Computed values

Q: What does HSE06 on r2SCAN geometries give for an In atom (neighbours O at 2.09, 2.09, 2.21 and 2.27 Å; nearest metal In at 3.10 Å; 1.9 Å from the defect) with the most spin in its sphere at an O vacancy (charge +1; the missing O was bonded to 2 In and 1 Zn; nearest metals In at 1.9 Å, In at 2.2 Å, Zn at 2.5 Å, Ga at 3.4 Å and Ga at 3.6 Å) in a-InGaZnO₄ (remark: not checked against measurements; a learned potential made the glass; this method's Ga and In couplings were 30 to 70% too small in two measured radicals; the isotropic part lacks core polarization; this form is never the stable one in HSE06)?
A: The isotropic ¹¹⁵In hyperfine coupling is 3733 MHz, the principal ¹¹⁵In hyperfine value (smallest in size) is 3651 MHz, the principal ¹¹⁵In hyperfine value (middle in size) is 3660 MHz and the principal ¹¹⁵In hyperfine value (largest in size) is 3887 MHz.

Q: What does LAK on r2SCAN geometries give for an In atom (neighbours O at 2.10, 2.11, 2.16, 2.17 and 2.21 Å; nearest metal Zn at 3.37 Å; 5.11 Å from the defect) at an O vacancy (charge +1; the missing O was bonded to 3 In; nearest metals In at 2.1 Å, In at 2.2 Å, In at 2.3 Å, Ga at 3.0 Å and Ga at 3.4 Å) in amorphous In-Ga-Zn oxide (In:Ga:Zn = 3:2:1) (remark: not checked against measurements; a learned potential made the glass; it may ionize in a larger cell; the isotropic part lacks core polarization; this form is never the stable one in HSE06)?
A: The isotropic ¹¹⁵In hyperfine coupling is 88.0 MHz, the principal ¹¹⁵In hyperfine value (smallest in size) is 86.0 MHz, the principal ¹¹⁵In hyperfine value (middle in size) is 86.0 MHz and the principal ¹¹⁵In hyperfine value (largest in size) is 92.0 MHz.